{"formula": "triclinic NbBiO₄", "xc": "r²SCAN", "stiffness matrix element C45 [GPa]": -4.7, "stiffness matrix element C46 [GPa]": 3.9, "stiffness matrix element C56 [GPa]": 8.2}
{"formula": "Ca4Pt", "sg": "Cmce", "xc": "r2SCAN+rVV10", "stiffness matrix element C11 [GPa]": 46.5, "stiffness matrix element C12 [GPa]": 12.3, "stiffness matrix element C13 [GPa]": 16.8, "stiffness matrix element C22 [GPa]": 38.2, "stiffness matrix element C23 [GPa]": 10.7, "stiffness matrix element C33 [GPa]": 43.4}
{"formula": "Y2Ni4ZnP3", "sg": "P-4m2", "xc": "r²SCAN", "stiffness matrix element C11 [GPa]": 252, "stiffness matrix element C12 [GPa]": 78.5, "stiffness matrix element C13 [GPa]": 125, "stiffness matrix element C33 [GPa]": 217, "stiffness matrix element C44 [GPa]": 86.1, "stiffness matrix element C66 [GPa]": 59.9}
{"formula": "GaCs₂H₃P₄O₁₄", "sg": "P2₁/c", "xc": "r²SCAN", "stiffness matrix element C11 [GPa]": 69.6, "stiffness matrix element C12 [GPa]": 16.2, "stiffness matrix element C13 [GPa]": 15.2, "stiffness matrix element C22 [GPa]": 61.6, "stiffness matrix element C23 [GPa]": 25.3, "stiffness matrix element C33 [GPa]": 38.3}
{"formula": "Al₃Zn₅", "sg": "Cmmm", "xc": "r²SCAN", "stiffness matrix element C11 [GPa]": 172, "stiffness matrix element C12 [GPa]": 45.6, "stiffness matrix element C13 [GPa]": 43.9, "stiffness matrix element C22 [GPa]": 175, "stiffness matrix element C23 [GPa]": 46.3, "stiffness matrix element C33 [GPa]": 177}
{"formula": "Ca2MnSb2", "sg": "Cmc21", "xc": "r2SCAN+rVV10", "stiffness matrix element C44 [GPa]": 19.2, "stiffness matrix element C55 [GPa]": 31.8, "stiffness matrix element C66 [GPa]": 36.9}
{"formula": "Pd₆MgSb₂", "sg": "C2/m", "xc": "r²SCAN", "stiffness matrix element C44 [GPa]": 47.5, "stiffness matrix element C55 [GPa]": 29.0, "stiffness matrix element C66 [GPa]": 42.8, "stiffness matrix element C15 [GPa]": 20.2, "stiffness matrix element C25 [GPa]": 12.1, "stiffness matrix element C35 [GPa]": -14.8}
{"formula": "TlKO₂", "sg": "R-3m", "xc": "r²SCAN", "stiffness matrix element C11 [GPa]": 140, "stiffness matrix element C12 [GPa]": 84.7, "stiffness matrix element C13 [GPa]": 48.4, "stiffness matrix element C33 [GPa]": 133, "stiffness matrix element C44 [GPa]": 32.5, "stiffness matrix element C14 [GPa]": -4.5}
{"formula": "AuPtSr₄", "sg": "P4/mmm", "xc": "r²SCAN", "stiffness matrix element C11 [GPa]": 43.3, "stiffness matrix element C12 [GPa]": 37.6, "stiffness matrix element C13 [GPa]": 12.9, "stiffness matrix element C33 [GPa]": 65.6, "stiffness matrix element C44 [GPa]": 2.7, "stiffness matrix element C66 [GPa]": 28.1}
{"formula": "AuY₈Se₄S₃", "sg": "R-3m", "xc": "r²SCAN", "stiffness matrix element C11 [GPa]": 135, "stiffness matrix element C12 [GPa]": 47.9, "stiffness matrix element C13 [GPa]": 60.8, "stiffness matrix element C33 [GPa]": 119, "stiffness matrix element C44 [GPa]": 61.3, "stiffness matrix element C14 [GPa]": -25.7}
{"formula": "VBa₂O₂F₅", "sg": "P-1", "xc": "r²SCAN", "stiffness matrix element C44 [GPa]": 18.3, "stiffness matrix element C55 [GPa]": 32.1, "stiffness matrix element C66 [GPa]": 20.0, "stiffness matrix element C14 [GPa]": -4.1, "stiffness matrix element C15 [GPa]": -9.5, "stiffness matrix element C16 [GPa]": -8.4}
{"formula": "Tb₂CuS₂O₁₄Te₂", "sg": "P-1", "xc": "r²SCAN", "stiffness matrix element C24 [GPa]": -1.0, "stiffness matrix element C25 [GPa]": -6.0, "stiffness matrix element C26 [GPa]": -1.5, "stiffness matrix element C34 [GPa]": -0.1, "stiffness matrix element C35 [GPa]": -3.9, "stiffness matrix element C36 [GPa]": 12.8}